First-principles data

La3YCu2O8 (P4mm, no. 99) | r²SCAN | mean atomic volume: 14 Å³ per atom
hafnium diphosphide (P4/nmm, no. 129) | r²SCAN | calculated band gap including spin-orbit coupling: 0.00 eV
BaCaBiSbO6 (P222, no. 16) | r²SCAN | calculated min. direct gap (incl. SOC): 2.70 eV
ZrMo2B4 (Immm, no. 71) | r²SCAN | optical reflectivity R at 450 nm: 50 % | optical reflectivity R at 550 nm: 55 % | optical reflectivity R at 633 nm: 61 % | optical reflectivity R at 650 nm: 60 %
GaNbO4 (I-4) | r²SCAN+rVV10 | density of states effective mass for electrons: 1.2 m₀ | N_C (300 K): 3.3e+19 per cm³ | energy of the next conduction band above the lowest one: 0.20 eV | hole eff. mass: 6.6 m₀ | valence band DOS mass: 17 m₀ | effective valence band density of states (300 K): 1.7e+21 per cm³
Ba5AsI5 (C2/m, no. 12) | r²SCAN+rVV10 | number of 5p electrons per barium atom in filled states: 6.0 | occupied Ba 5p band centre relative to E_F: -15.08 eV | number of 4s electrons per arsenic atom in filled states: 1.8 | occupied As 4s band centre relative to E_F: -10.23 eV | number of 4p electrons per arsenic atom in filled states: 5.0 | occupied As 4p band centre relative to E_F: -2.31 eV
Li2ZnRhF8 (Cmmm) | r²SCAN | effective valence band density of states (300 K): 3.5e+20 per cm³ | energy separation to the next valence band of the same spin: 0.01 eV | absolute energy difference between the majority- and minority-spin VBMs: 0.16 eV
Tl2MgNp3O12 (C2/m, no. 12) | HSE | calculated E_g (direct): 2.60 eV
C16H14O2 (P2_12_12, no. 18) | r²SCAN+rVV10 | density of states effective mass for electrons: 3.5 m₀ | N_C (300 K): 1.6e+20 per cm³ | energy of the next conduction band above the lowest one: 0.00 eV | hole eff. mass: 6.9 m₀ | valence band DOS mass: 5.3 m₀ | effective valence band density of states (300 K): 3.1e+20 per cm³
Ti4CuZnC2 (P-6m2, no. 187) | r²SCAN | real part of the dielectric function at 633 nm: 3.0 | imaginary relative permittivity (2nk) at 633 nm: 11
La2Mg4IrAg (Amm2, no. 38) | r²SCAN | elastic stiffness C11: 72.8 GPa | elastic stiffness C12: 55.7 GPa | elastic stiffness C13: 30.2 GPa | elastic stiffness C22: 66.9 GPa | elastic stiffness C23: 49.1 GPa | elastic stiffness C33: 99.5 GPa
Ba3Zn2Ga9 (Immm, no. 71) | r²SCAN | number of 5p electrons per barium atom in filled states: 5.9 | occupied Ba 5p band centre relative to E_F: -13.50 eV | number of 3d electrons per zinc atom in filled states: 10 | occupied Zn 3d band centre relative to E_F: -7.53 eV | number of 4s electrons per gallium atom in filled states: 1.3 | occupied Ga 4s band centre relative to E_F: -6.08 eV
Ag2PO4 (Fddd, no. 70) | r²SCAN | mean atomic volume: 13 Å³ per atom
beta-MoB (Cmcm) | r²SCAN | CIE L*: 80 | CIE a*: 2 | CIE b*: 4 | C*_ab: 5
PbMoO3(SeO3) (P-1, no. 2) | r²SCAN | elastic stiffness C44: 23.7 GPa | elastic stiffness C55: 16.3 GPa | elastic stiffness C66: 24.2 GPa | elastic stiffness C14: 0.2 GPa | elastic stiffness C15: -3.4 GPa | elastic stiffness C16: -3.9 GPa
TlMoH2Cl8 (P-1, no. 2) | r²SCAN+U+rVV10 | depth of the other spin channel's band edge below the valence band maximum: 0.60 eV | conduction band edge splitting ΔE_c between spin channels: 0.76 eV